NbSeTe (space group P63mc, hexagonal) by DFT-LDA (remark: doubtful: it includes the strain energy of another functional's geometry) => formation energy -0.7 eV/atom
NbW2Re (space group P4mm, tetragonal) by DFT (PBEsol) => formation energy -0.1 eV/atom
InGaO3 (space group R3) by DFT (PBE) (remark: doubtful: it includes the strain energy of another functional's geometry) => formation energy -1.6 eV/atom
Hf2ZrSnO8 (space group Pmm2) by DFT (PBEsol) => formation energy -3.1 eV/atom
Zn2SSe (space group P-4m2, tetragonal) by DFT (PBEsol) => formation energy -0.7 eV/atom
InGa2As3 (space group P3m1, trigonal) by RPBE => formation energy -0.3 eV/atom
m-HfO2 by DFT (PBE) (remark: doubtful: it includes the strain energy of another functional's geometry) => formation energy -3.6 eV/atom; vs measured: formation enthalpy = -1144.7 kJ/mol, or -3.9547 eV/atom (monoclinic, 298 K)
Sn3N4 (space group P31c, trigonal) by DFT (r2SCAN) => formation energy 0.2 eV/atom
Cs2PbSnBr6 (space group P4/m) by PBEsol+D3(BJ) (remark: doubtful: it includes the strain energy of another functional's geometry) => formation energy -1.5 eV/atom
MgCoF4 (space group Cmmm, orthorhombic) by DFT (PBE) (remark: doubtful: it includes the strain energy of another functional's geometry) => formation energy -2.6 eV/atom
CsScSeTe (space group Pmm2, orthorhombic) by DFT (PBE) => formation energy -1.2 eV/atom
Ge2InGa3S8 (space group C222) by RPBE (remark: doubtful: it includes the strain energy of another functional's geometry) => formation energy -0.2 eV/atom
Ni4N (space group Pm-3m, cubic) by PET-OMat-S (machine-learned potential) => formation energy 0.1 eV/atom
Hf2ZrNb2N5 (space group Immm, orthorhombic) by DFT (PBE) => formation energy -1.5 eV/atom
CdPb3O4 (space group P4mm) by MACE-MPA-0+D3(BJ) (machine-learned potential) => formation energy -1.2 eV/atom
MoTa3Co8 (space group P3m1) by DFT (PBE) (remark: doubtful: it includes the strain energy of another functional's geometry) => formation energy -0.1 eV/atom
In4PAs3 (space group Pc) by DFT (r2SCAN) (remark: doubtful: it includes the strain energy of another functional's geometry) => formation energy -0.4 eV/atom
W3Ag (space group R-3m, rhombohedral) by DFT (PBE) (remark: doubtful: it includes the strain energy of another functional's geometry) => formation energy 0.5 eV/atom
MgCu3O4 (space group P3m1) by DFT (PBEsol) => formation energy -1.0 eV/atom
WHfCAl (space group R3m, rhombohedral) by DFT (PBE) => formation energy -0.3 eV/atom
Sr2ScTaO6 (space group P4/mmm, tetragonal) by DFT (r2SCAN) => formation energy -3.5 eV/atom
Ca3CrO4F (space group I4/mcm, tetragonal) by PBE+U => formation energy -3.0 eV/atom
InGa4AlN6 (space group Cm, monoclinic) by PET-OMat-S (machine-learned potential) => formation energy -0.5 eV/atom
InAg3O2 (space group R-3m, rhombohedral) by MACE-MPA-0 (machine-learned potential) => formation energy -0.3 eV/atom